DFT results

Ta₂Ni₂AlIn [P4̄m2]
functional: SevenNet-l3i5 (machine-learned potential)
formation enthalpy: -0.10 eV/atom